Simulation summary

Q: What does r²SCAN+rVV10 give for the band of the O-H stretch of weakly hydrogen-bonded OH bonded to Si (2 modes per cell) at the reacting site before the step O-H* + HfBr4 → O-HfBr3* + HBr on α-cristobalite SiO2(101) with 4.9 single silanols per nm² (1.6 nm² cell) (remark: such values missed their lab check in r2SCAN+rVV10; rough for a hydrogen-bonded group)?
A: The anharmonicity-corrected wavenumber (Morse model) is 3499 cm⁻¹.

Q: What does r²SCAN+rVV10 give for the band of the N-H stretch of weakly hydrogen-bonded NH bonded to two Si (one mode per cell) at the reacting site before the step N-H* + SiH3(NiPr2) → N-SiH3* + HNiPr2 on β-Si$_3$N$_4$(0001) surface terminated with 6.0 NH$_2$ and 6.0 NH per nm² (1.5 nm² cell) (remark: such values missed their lab check in r2SCAN+rVV10; rough for a hydrogen-bonded group)?
A: The anharmonicity-corrected wavenumber (Morse model) is 3221 cm⁻¹.